Within transition-state theory on RPBE//r2SCAN+rVV10, the reaction C3H8(g) → CH(CH3)2* + H* (dissociative adsorption) at two neighbouring top atoms (bare C and bare C) on otherwise H-saturated 4H-SiC(000-1) (0.98 nm² surface cell) (remark: r2SCAN+rVV10 missed its lab check on barriers; a lower path may exist; a spin crossing wasn't calculated) is found to have a common logarithm of the barrier-crossing frequency per free site, in s⁻¹, from the gas at 1 Torr and 1100 °C of 0.1, a common logarithm of the barrier-crossing frequency per free site, in s⁻¹, from the gas at 1 Torr and 1350 °C of 0.6 and a common logarithm of the barrier-crossing frequency per free site, in s⁻¹, from the gas at 1 Torr and 1600 °C of 1.0.
The reaction O-SiMe3* + H → O-SiMe2* + CH4 (ligand's removal by a hydrogen atom; following O-H* + SiMe3(NMe2) → O-SiMe3* + HNMe2; the grafted Si is bonded to one O of the surface) on alpha-cristobalite SiO2 (101) surface, single silanol coverage 4.9 /nm² (1.63 nm² surface cell) was studied in transition-state theory on ωB97M-V//r2SCAN+rVV10 (remark: not checked against measurements; a lower path may exist), where its common logarithm of the barrier-crossing frequency per free site, in s⁻¹, from the gas at 1 Torr and 100 °C equals -13.3, its common logarithm of the barrier-crossing frequency per free site, in s⁻¹, from the gas at 1 Torr and 200 °C equals -9.5, its common logarithm of the barrier-crossing frequency per free site, in s⁻¹, from the gas at 1 Torr and 300 °C equals -7.1 and its common logarithm of the barrier-crossing frequency per free site, in s⁻¹, from the gas at 1 Torr and 400 °C equals -5.3.
The etch step (*Si)2(*SiF)Si• + HCl(g) → (*Si)2(*SiF)SiCl + H(g) (the dangling bond taking Cl from HCl) on Si(100)-(2×1), with one F on each dimer atom (1.18 nm² cell) was studied in transition-state theory on RPBE//r2SCAN+rVV10 (remark: r2SCAN+rVV10 missed its lab check on barriers; semilocal DFT tends to lower or remove radicals' barriers), where its log10 of the elementary-step rate per free surface site in s⁻¹ from the gas at p = 1 Torr and T = 25 °C equals -10.0, its log10 of the elementary-step rate per free surface site in s⁻¹ from the gas at p = 1 Torr and T = 250 °C equals -3.9 and its log10 of the elementary-step rate per free surface site in s⁻¹ from the gas at p = 1 Torr and T = 600 °C equals -0.5.
Within transition-state theory on RPBE//r2SCAN+rVV10, the reaction SiHCl3(g) → SiHCl2* + Cl* (dissociative adsorption) at two neighbouring rebonded atoms at a step's foot (bare Ge and bare Ge) on otherwise hydrogen-terminated Si(001) 2x1 surface with rebonded SB-type steps (4.73 nm² surface cell) (remark: r2SCAN+rVV10 missed its lab check on barriers) is found to have a common logarithm of the barrier-crossing frequency per free site, in s⁻¹, from the gas at 1 Torr and 400 °C of -2.5, a common logarithm of the barrier-crossing frequency per free site, in s⁻¹, from the gas at 1 Torr and 600 °C of -1.6, a common logarithm of the barrier-crossing frequency per free site, in s⁻¹, from the gas at 1 Torr and 800 °C of -0.9 and a common logarithm of the barrier-crossing frequency per free site, in s⁻¹, from the gas at 1 Torr and 1000 °C of -0.5.
The reaction N-AlMeCl* + NH2 → N-AlCl(CH2)* + NH3 (hydrogen abstraction by a radical; following N-H* + AlMe2Cl → N-AlMeCl* + CH4; the grafted Al is bonded to one N and one NH2 of the surface) on AlN(10-10) terminated by Al–NH2 and N–H groups (one per surface Al and N, respectively) (0.93 nm² supercell) was studied in transition-state theory on rev-vdW-DF2//r2SCAN+rVV10 (remark: not checked against measurements), where its common logarithm of the reaction rate in s⁻¹ per open site under 1 Torr of reactant gas at 300 °C equals 4.7 and its common logarithm of the reaction rate in s⁻¹ per open site under 1 Torr of reactant gas at 400 °C equals 4.5.
Within transition-state theory on r2SCAN+rVV10, the etch step (*Ge)2(*GeBr)GeBr + HBr(g) → (*Ge)(*GeBr)GeBr2 + *GeH (HBr breaking the Ge-Ge back bond) on Ge(100)-(2×1), with one Br on each dimer atom (1.28 nm² cell) (remark: this method missed its lab check on barriers; a higher saddle may lie on the way; a lower path may exist) is found to have a log10 of the elementary-step rate per free surface site in s⁻¹ from the gas at p = 1 Torr and T = 25 °C of -23.1, a log10 of the elementary-step rate per free surface site in s⁻¹ from the gas at p = 1 Torr and T = 250 °C of -12.1, a log10 of the elementary-step rate per free surface site in s⁻¹ from the gas at p = 1 Torr and T = 600 °C of -6.1, a base-10 logarithm of the first-order rate constant in s⁻¹ for reaction of the adsorbed reactant at 25 °C of -17.4 and a base-10 logarithm of the first-order rate constant in s⁻¹ for reaction of the adsorbed reactant at 250 °C of -5.1.
Within transition-state theory on RPBE//r2SCAN+rVV10, the ligand transfer F* + Al(CH3)3 → CH3* + AlF(CH3)2, which hands CH3 to a top Si atom (originally bonded to 3 N and 1 F) on β-Si3N4(0001) surface terminated with 6.0 F and 6.0 NH per nm² (1.50 nm² surface cell) (remark: r2SCAN+rVV10 missed its lab check on barriers; a higher saddle may lie on the way) is found to have a log10 of the gas-surface reaction rate per open site in s⁻¹ at 1 Torr and 150 °C, gas phase as the initial state of -26.6, a log10 of the gas-surface reaction rate per open site in s⁻¹ at 1 Torr and 250 °C, gas phase as the initial state of -21.8 and a log10 of the gas-surface reaction rate per open site in s⁻¹ at 1 Torr and 350 °C, gas phase as the initial state of -18.6.
Within transition-state theory on RPBE//r2SCAN+rVV10, the etch step NF3(g) → F (on 3 Cu) + NF2 (on 1 Cu) (NF3 breaking its N-F bond) on bare copper (111) facet (0.88 nm² surface cell) (remark: not checked against measurements; a structure isn't fully relaxed) is found to have a log10 of the gas-surface reaction rate per open site in s⁻¹ at 1 Torr and 25 °C, gas phase as the initial state of -11.4, a log10 of the gas-surface reaction rate per open site in s⁻¹ at 1 Torr and 250 °C, gas phase as the initial state of -5.3 and a log10 of the gas-surface reaction rate per open site in s⁻¹ at 1 Torr and 600 °C, gas phase as the initial state of -1.9.
Within transition-state theory on r2SCAN+rVV10, the reaction GeH4(g) + H* → GeH3* + H2(g) (exchange with a surface group; the molecule's H atom bonds to the surface group's H atom, and the rest of the molecule stays on the surface) at a surface N adatom on GaN(0001) 2×2 (N adatoms, H-covered) (1.05 nm² surface cell) (remark: not checked against measurements) is found to have a common logarithm of the barrier-crossing frequency per free site, in s⁻¹, from the gas at 1 Torr and 700 °C of -5.0, a common logarithm of the barrier-crossing frequency per free site, in s⁻¹, from the gas at 1 Torr and 900 °C of -3.6, a common logarithm of the barrier-crossing frequency per free site, in s⁻¹, from the gas at 1 Torr and 1100 °C of -2.5 and a log₁₀ of the first-order rate constant for reaction from the adsorbed state, in s⁻¹, at 700 °C of 2.2.
Within transition-state theory on HSE06-D3(BJ)//r2SCAN+rVV10, the ligand transfer F* + SiCl3(CH3) → Cl* + SiFCl2(CH3), which hands Cl to a top Al atom (originally bonded to 3 O and 3 F) on fluorinated α-Al2O3(0001), with 15.3 F per nm² (1.37 nm² cell) (remark: r2SCAN+rVV10 missed its lab check on barriers; a higher saddle may lie on the way; a surface atom is also pulled from its site) is found to have a log10 of the gas-surface reaction rate per open site in s⁻¹ at 1 Torr and 150 °C, gas phase as the initial state of -31.3, a log10 of the gas-surface reaction rate per open site in s⁻¹ at 1 Torr and 250 °C, gas phase as the initial state of -25.0, a log10 of the gas-surface reaction rate per open site in s⁻¹ at 1 Torr and 350 °C, gas phase as the initial state of -20.7, a log10 of the first-order rate constant in s⁻¹ for reaction of the adsorbed reactant at 150 °C of -24.7, a log10 of the first-order rate constant in s⁻¹ for reaction of the adsorbed reactant at 250 °C of -17.6 and a log10 of the first-order rate constant in s⁻¹ for reaction of the adsorbed reactant at 350 °C of -12.8.
Within transition-state theory on rev-vdW-DF2//r2SCAN+rVV10, the etch step *TiF3 + HF(g) → *TiF3-F + H (on 1 O) (HF splitting its H-F bond; once the site has reacted with 3 HF) on bare anatase TiO2(101) surface (1.16 nm² surface cell) (remark: not checked against measurements; a lower path may exist) is found to have a log10 of the gas-surface reaction rate per open site in s⁻¹ at 1 Torr and 250 °C, gas phase as the initial state of 3.6, a log10 of the gas-surface reaction rate per open site in s⁻¹ at 1 Torr and 600 °C, gas phase as the initial state of 3.3, a log10 of the first-order rate constant in s⁻¹ for reaction of the adsorbed reactant at 25 °C of 1.4, a log10 of the first-order rate constant in s⁻¹ for reaction of the adsorbed reactant at 250 °C of 6.7 and a log10 of the first-order rate constant in s⁻¹ for reaction of the adsorbed reactant at 600 °C of 9.5.
Within transition-state theory on rev-vdW-DF2//r2SCAN+rVV10, the reaction SiHCl3(g) → SiHCl2* + Cl* (dissociative adsorption) at the two atoms of one dimer (bare Si and bare Si) on otherwise H-covered Si(001)-2×1, with one Ga atom just under the site (2.36 nm² cell) (remark: r2SCAN+rVV10 missed its lab check on barriers) is found to have a common logarithm of the barrier-crossing frequency per free site, in s⁻¹, from the gas at 1 Torr and 400 °C of 0.5, a common logarithm of the barrier-crossing frequency per free site, in s⁻¹, from the gas at 1 Torr and 600 °C of 0.7, a common logarithm of the barrier-crossing frequency per free site, in s⁻¹, from the gas at 1 Torr and 800 °C of 1.0, a common logarithm of the barrier-crossing frequency per free site, in s⁻¹, from the gas at 1 Torr and 1000 °C of 1.2, a log₁₀ of the first-order rate constant for reaction from the adsorbed state, in s⁻¹, at 400 °C of 9.0 and a log₁₀ of the first-order rate constant for reaction from the adsorbed state, in s⁻¹, at 600 °C of 9.7.
The reaction PH3(g) → PH2* + H* (dissociative adsorption) at the two atoms of one dimer (bare Si and bare Si) on clean Si(001)-2×1, with one As atom just under the site (2.36 nm² cell) was studied in transition-state theory on r2SCAN+rVV10 (remark: this method missed its lab check on barriers), where its common logarithm of the barrier-crossing frequency per free site, in s⁻¹, from the gas at 1 Torr and 600 °C equals 4.6, its common logarithm of the barrier-crossing frequency per free site, in s⁻¹, from the gas at 1 Torr and 800 °C equals 4.3, its common logarithm of the barrier-crossing frequency per free site, in s⁻¹, from the gas at 1 Torr and 1000 °C equals 4.0, its log₁₀ of the first-order rate constant for reaction from the adsorbed state, in s⁻¹, at 400 °C equals 7.3, its log₁₀ of the first-order rate constant for reaction from the adsorbed state, in s⁻¹, at 600 °C equals 8.5 and its log₁₀ of the first-order rate constant for reaction from the adsorbed state, in s⁻¹, at 800 °C equals 9.3.
Within transition-state theory on rev-vdW-DF2//r2SCAN+rVV10, the ligand transfer F* + AlCl(CH3)2 → CH3* + AlFCl(CH3), which hands CH3 to a top Hf atom (originally bonded to 5 F and 3 O; already with 1 CH3 in place of as many F) on fluorinated monoclinic HfO2(-111) surface at a F coverage of 18.3 nm⁻² (1.31 nm² surface cell) (remark: r2SCAN+rVV10 missed its lab check on barriers; a higher saddle may lie on the way; a lower path may exist; a surface atom is also pulled from its site; the barrier may be largely the molecule's release from another site; the products lie above the transition state; the starting surface has a lower form; the surface is metastable, as it has a lower form; this method's largest rise lies between other states) is found to have a log10 of the gas-surface reaction rate per open site in s⁻¹ at 1 Torr and 250 °C, gas phase as the initial state of -0.8, a log10 of the gas-surface reaction rate per open site in s⁻¹ at 1 Torr and 350 °C, gas phase as the initial state of -0.8, a log10 of the first-order rate constant in s⁻¹ for reaction of the adsorbed reactant at 150 °C of -0.9, a log10 of the first-order rate constant in s⁻¹ for reaction of the adsorbed reactant at 250 °C of 1.6 and a log10 of the first-order rate constant in s⁻¹ for reaction of the adsorbed reactant at 350 °C of 3.4.